Computed values

* GeSi2 (C2/c, No. 15), ε_biax = -1.2% in the (001) plane: DFT-PBE (remark: doubtful) electron effective mass m* 0.26 m₀
* HfSi2N4 (P2_1/m, No. 11): DFT-PBEsol (remark: doubtful) electron effective mass m* 0.95 m₀
* TaNbV2O10 (P4, No. 75), strained +2.25% in shear between [100] and [001]: DFT-PBEsol (remark: doubtful) electron effective mass m* 0.94 m₀
* GeSi2O6 (C222, No. 21), under 3 GPa: DFT (LDA) electron effective mass m* 0.84 m₀
* CdZnTe2 (P3m1, No. 156), (0001)-plane biaxial strain: +1%, cell clamped out of plane: DFT-PBE electron effective mass m* 0.06 m₀
* LuTaO4 (lutetium tantalate) (P-4m2, No. 115): DFT-PBE (remark: doubtful) electron effective mass m* 0.70 m₀
* In2GaAlN4 (R3m, No. 160): DFT-PBEsol electron effective mass m* 0.07 m₀
* CaCdZn6S8 (P-42m): DFT (LDA) electron effective mass m* 0.17 m₀
* Sc3Ga2AlN6 (Cm, No. 8), ε_biax = -0.8% in the (100) plane: AM05 electron effective mass m* 0.33 m₀
* zinc-blende gallium phosphide (F-43m, No. 216), ε = +2% along [110], all other strain components zero: DFT-PBEsol (remark: doubtful) electron effective mass m* 0.33 m₀ [observed: GaP (F-43m): electron mass 0.25 m_e (n-type, cyclotron mass, B along [100], pulsed-field cyclotron resonance)]
* LuGa2AlO6 (R3, No. 146): optB88-vdW electron effective mass m* 0.31 m₀
* TaNbO5 (Pm, No. 6), uniaxial strain ∥ [001]: -2%: DFT (LDA) (remark: doubtful) electron effective mass m* 0.68 m₀
* GeSiC2 (P-6m2, No. 187): vdW-DF-cx electron effective mass m* 0.39 m₀
* BiScO3 (bismuth scandate) (I4/mcm, No. 140): mBJ electron effective mass m* 0.37 m₀
* pyrochlore-type lanthanum zirconate, uniaxial strain ∥ [001]: -2.4%: DFT (LDA) electron effective mass m* 0.86 m₀
* Ga3InO6 (R3, No. 146): PW91 electron effective mass m* 0.19 m₀